crystal & space group & case & theory & remark & result \\
\hline
InY$_{3}$P$_{2}$N$_{2}$ & P4/mmm & - & SCAN & doubtful: it includes the strain energy of another functional's geometry & energy of mixing from Y3InN4 and Y3InP4 in the Pm-3m structure 329.1 meV/atom \\
ordered Ge$_{0.5}$Si$_{0.5}$O$_{2}$ & Cmmm & nitrogen atom occupying an oxygen lattice site (next to 1 Ge and 2 Si), on 1 of 16 sublattice sites & DFT-PBEsol & - & substitution energy 4.46 eV \\
GaAlSc$_{2}$O$_{6}$ & R3 & - & DFT-PBEsol & - & energy of mixing from ScAlO3 and ScGaO3 in the R3c structure 4.477 meV/atom \\
(100)-oriented MoW$_{2}$Si$_{6}$ surface & C2/m & d$_{slab}$ = 5.9 Å & DFT-PBE & - & work function 4.92 eV \\
(11$\bar{2}$0)-oriented PbAl$_{2}$CaSi surface & P3m1 & d$_{slab}$ = 4.3 Å & DFT-PBE & - & electron affinity 3.51 eV \\
SnZnN$_{2}$ & P$\bar{6}$m2 & - & DFT-PBE & doubtful & density of states within about 0.2 eV of the Fermi level 0.117 states/eV per atom \\
SnGa$_{4}$SiO$_{10}$ & Amm2 & nitrogen atom occupying an oxygen lattice site (site 2 of 6), with 10% nitrogen & DFT (LDA) & - & net spin moment of the cell 1 μB; largest spin moment on one atom 0.280 μB \\
(110)-oriented NiCoGeSi surface & Pmm2 & d$_{slab}$ = 6.7 Å & DFT-r2SCAN & - & mean distance to the nearest neighbour 2.315 Å; distance between the film's outermost nuclei 4.696 Å; shortest distance between two atoms 2.205 Å \\